Crystal & Case & Theory & Remark & Segregation energy relative to the film centre, negative if favourable [eV per Zn] \\
\hline
Pca2_1 ZrO2 (100) slab in vacuum (6 cation layers) & polar axis [001], bare (1×2) slab, 1 Zn on Zr sites and 1 oxygen vacancy per 51 Å², dopants in the topmost cation layer & r2SCAN on r2SCAN+rVV10 geometries & the same calculation in r2SCAN+rVV10 missed its lab check; the doped film is only metastable with the dopants in the middle; includes a rearrangement of a face with the dopants in the middle & -1.575 \\